DFT results

At the DFT (r2SCAN) level, trigonal Ru2MgO6 in P321 (calculated at 300 K) shows a lattice contribution to the thermal conductivity along a within one grain of size 100 nm of 7.8 W/mK, a κL ∥ b (within one 100 nm grain) of 7.8 W/mK and a c-axis lattice thermal conductivity of a single 100 nm grain of 11 W/mK. At the DFT (r2SCAN) level, monoclinic TiSnP2O8 in P21/m (calculated at 300 K) shows a lattice contribution to the thermal conductivity along a within one grain of size 100 nm of 2.2 W/mK, a κL ∥ b (within one 100 nm grain) of 3.0 W/mK and a c-axis lattice thermal conductivity of a single 100 nm grain of 1.5 W/mK. According to r²SCAN+rVV10, Nb2Te3 in C2/m (at 300 K) (remark: metallic, and in good metals electrons carry most of the heat; the lattice part leaves out scattering by electrons, so may be too high) has a lattice contribution to the thermal conductivity along a within one grain of size 100 nm of 1.3 W/mK, a κL ∥ b (within one 100 nm grain) of 2.5 W/mK and a c-axis lattice thermal conductivity of a single 100 nm grain of 2.0 W/mK. According to r²SCAN+rVV10, Sr6TeSe3S2 in C2/m (at 300 K) has a lattice contribution to the thermal conductivity along a within one grain of size 100 nm of 2.7 W/mK, a κL ∥ b (within one 100 nm grain) of 3.6 W/mK and a c-axis lattice thermal conductivity of a single 100 nm grain of 3.2 W/mK. According to DFT (r2SCAN), rhombohedral HfCaN2 in R-3m (calculated at 600 K) has a lattice contribution to the thermal conductivity along a within one grain of size 100 nm of 6.2 W/mK, a κL ∥ b (within one 100 nm grain) of 6.2 W/mK and a c-axis lattice thermal conductivity of a single 100 nm grain of 2.7 W/mK. At the DFT (r2SCAN) level, monoclinic PtSr2SbO6 in C2/m (calculated at 300 K) shows a lattice contribution to the thermal conductivity along a within one grain of size 100 nm of 2.6 W/mK, a κL ∥ b (within one 100 nm grain) of 4.0 W/mK and a c-axis lattice thermal conductivity of a single 100 nm grain of 4.3 W/mK. At the DFT (r2SCAN) level, orthorhombic ScBiO3 in Pnma (calculated at 300 K) shows a lattice contribution to the thermal conductivity along a within one grain of size 100 nm of 2.1 W/mK, a κL ∥ b (within one 100 nm grain) of 2.1 W/mK and a c-axis lattice thermal conductivity of a single 100 nm grain of 2.2 W/mK. At the r²SCAN+rVV10 level, monoclinic Ba3Se2S in C2/c (calculated at 300 K) shows a lattice contribution to the thermal conductivity along a within one grain of size 100 nm of 3.1 W/mK, a κL ∥ b (within one 100 nm grain) of 2.8 W/mK and a c-axis lattice thermal conductivity of a single 100 nm grain of 3.2 W/mK. At the DFT (r2SCAN) level, orthorhombic ErSeO3Cl in Pnma (calculated at 300 K) shows a lattice contribution to the thermal conductivity along a within one grain of size 100 nm of 0.95 W/mK, a κL ∥ b (within one 100 nm grain) of 3.0 W/mK and a c-axis lattice thermal conductivity of a single 100 nm grain of 1.6 W/mK. According to DFT (r2SCAN), tetragonal HgCuAgSiSe4 in I-4 (calculated at 300 K) has a lattice contribution to the thermal conductivity along a within one grain of size 100 nm of 0.55 W/mK, a κL ∥ b (within one 100 nm grain) of 0.55 W/mK and a c-axis lattice thermal conductivity of a single 100 nm grain of 0.42 W/mK. At the DFT (r2SCAN) level, double perovskite HoSr2SbO6 (calculated at 600 K) shows a lattice contribution to the thermal conductivity along a within one grain of size 100 nm of 1.7 W/mK, a κL ∥ b (within one 100 nm grain) of 1.6 W/mK and a c-axis lattice thermal conductivity of a single 100 nm grain of 1.7 W/mK. According to DFT (r2SCAN), Zr2Pt2GaSb in I-42d (at 600 K) has a lattice contribution to the thermal conductivity along a within one grain of size 100 nm of 4.0 W/mK, a κL ∥ b (within one 100 nm grain) of 4.0 W/mK and a c-axis lattice thermal conductivity of a single 100 nm grain of 3.9 W/mK. According to DFT (r2SCAN), Li2In2SiS6 in Cc (at 300 K) has a lattice contribution to the thermal conductivity along a within one grain of size 100 nm of 1.4 W/mK, a κL ∥ b (within one 100 nm grain) of 1.0 W/mK and a c-axis lattice thermal conductivity of a single 100 nm grain of 1.5 W/mK. At the DFT (r2SCAN) level, orthorhombic Cu2SrO3 in Cmmm (calculated at 300 K) shows a lattice contribution to the thermal conductivity along a within one grain of size 100 nm of 9.0 W/mK, a κL ∥ b (within one 100 nm grain) of 5.3 W/mK and a c-axis lattice thermal conductivity of a single 100 nm grain of 3.1 W/mK. According to DFT (r2SCAN), LaSiP3 in P21/c (at 600 K) has a lattice contribution to the thermal conductivity along a within one grain of size 100 nm of 1.8 W/mK, a κL ∥ b (within one 100 nm grain) of 1.1 W/mK and a c-axis lattice thermal conductivity of a single 100 nm grain of 1.6 W/mK. At the r²SCAN+rVV10 level, hexagonal BaLiP in P63/mmc (calculated at 300 K) shows a lattice contribution to the thermal conductivity along a within one grain of size 100 nm of 2.2 W/mK, a κL ∥ b (within one 100 nm grain) of 2.2 W/mK and a c-axis lattice thermal conductivity of a single 100 nm grain of 1.9 W/mK. At the DFT (r2SCAN) level, FeAsP in Pmn21 (at 300 K) shows a lattice contribution to the thermal conductivity along a within one grain of size 100 nm of 29 W/mK, a κL ∥ b (within one 100 nm grain) of 16 W/mK and a c-axis lattice thermal conductivity of a single 100 nm grain of 20 W/mK. According to DFT (r2SCAN), orthorhombic GaEr3S6 in Cmc21 (calculated at 300 K) has a lattice contribution to the thermal conductivity along a within one grain of size 100 nm of 2.0 W/mK, a κL ∥ b (within one 100 nm grain) of 1.6 W/mK and a c-axis lattice thermal conductivity of a single 100 nm grain of 2.1 W/mK. At the DFT (r2SCAN) level, orthorhombic RhScMgO4 in Imma (calculated at 300 K) shows a lattice contribution to the thermal conductivity along a within one grain of size 100 nm of 15 W/mK, a κL ∥ b (within one 100 nm grain) of 18 W/mK and a c-axis lattice thermal conductivity of a single 100 nm grain of 12 W/mK. According to r²SCAN+rVV10, rhombohedral CeLa3Na4S8 in R-3m (calculated at 300 K) has a lattice contribution to the thermal conductivity along a within one grain of size 100 nm of 3.1 W/mK, a κL ∥ b (within one 100 nm grain) of 3.1 W/mK and a c-axis lattice thermal conductivity of a single 100 nm grain of 1.1 W/mK. According to DFT (r2SCAN), orthorhombic SrSi2B2O8 in Pnma (calculated at 300 K) has a lattice contribution to the thermal conductivity along a within one grain of size 100 nm of 3.4 W/mK, a κL ∥ b (within one 100 nm grain) of 4.4 W/mK and a c-axis lattice thermal conductivity of a single 100 nm grain of 3.7 W/mK. According to r²SCAN+rVV10, RhBr3 in C2/m (at 300 K) has a lattice contribution to the thermal conductivity along a within one grain of size 100 nm of 4.8 W/mK, a κL ∥ b (within one 100 nm grain) of 4.6 W/mK and a c-axis lattice thermal conductivity of a single 100 nm grain of 1.1 W/mK. According to r²SCAN+U, monoclinic FeAgO2 in C2/c (calculated at 300 K) has a lattice contribution to the thermal conductivity along a within one grain of size 100 nm of 5.5 W/mK, a κL ∥ b (within one 100 nm grain) of 7.8 W/mK and a c-axis lattice thermal conductivity of a single 100 nm grain of 8.5 W/mK. According to r²SCAN+U, MgNiF5 in P21/c (at 600 K) has a lattice contribution to the thermal conductivity along a within one grain of size 100 nm of 1.9 W/mK, a κL ∥ b (within one 100 nm grain) of 2.3 W/mK and a c-axis lattice thermal conductivity of a single 100 nm grain of 1.6 W/mK. According to r²SCAN+rVV10, monoclinic BaAs2P in C2/m (calculated at 600 K) has a lattice contribution to the thermal conductivity along a within one grain of size 100 nm of 0.94 W/mK, a κL ∥ b (within one 100 nm grain) of 0.89 W/mK and a c-axis lattice thermal conductivity of a single 100 nm grain of 1.1 W/mK. At the DFT (r2SCAN) level, orthorhombic ZrCrAgS4 in Imma (calculated at 300 K) shows a lattice contribution to the thermal conductivity along a within one grain of size 100 nm of 1.8 W/mK, a κL ∥ b (within one 100 nm grain) of 2.1 W/mK and a c-axis lattice thermal conductivity of a single 100 nm grain of 1.0 W/mK. According to DFT (r2SCAN), orthorhombic La4O4Se2S in Amm2 (calculated at 300 K) has a lattice contribution to the thermal conductivity along a within one grain of size 100 nm of 3.2 W/mK, a κL ∥ b (within one 100 nm grain) of 4.5 W/mK and a c-axis lattice thermal conductivity of a single 100 nm grain of 1.4 W/mK. According to DFT (r2SCAN), triclinic WMg2AgO6 in P1 (calculated at 300 K) has a lattice contribution to the thermal conductivity along a within one grain of size 100 nm of 3.0 W/mK, a κL ∥ b (within one 100 nm grain) of 2.5 W/mK and a c-axis lattice thermal conductivity of a single 100 nm grain of 3.0 W/mK. According to DFT (r2SCAN), triclinic ordered Hf0.875Zr0.125O2 in P1 (calculated at 600 K) has a lattice contribution to the thermal conductivity along a within one grain of size 100 nm of 3.7 W/mK, a κL ∥ b (within one 100 nm grain) of 3.7 W/mK and a c-axis lattice thermal conductivity of a single 100 nm grain of 3.5 W/mK. At the r²SCAN+rVV10 level, tetragonal FeMnS2 in P-4m2 (calculated at 300 K) shows a lattice contribution to the thermal conductivity along a within one grain of size 100 nm of 8.9 W/mK, a κL ∥ b (within one 100 nm grain) of 8.9 W/mK and a c-axis lattice thermal conductivity of a single 100 nm grain of 1.5 W/mK. According to r²SCAN+rVV10, tetragonal Ga2TeSe4 in I4/m (calculated at 300 K) has a lattice contribution to the thermal conductivity along a within one grain of size 100 nm of 2.4 W/mK, a κL ∥ b (within one 100 nm grain) of 2.4 W/mK and a c-axis lattice thermal conductivity of a single 100 nm grain of 3.8 W/mK. According to r²SCAN+U, Ca2Mo3O8 in P-1 (at 300 K) has a lattice contribution to the thermal conductivity along a within one grain of size 100 nm of 4.8 W/mK, a κL ∥ b (within one 100 nm grain) of 6.7 W/mK and a c-axis lattice thermal conductivity of a single 100 nm grain of 4.5 W/mK.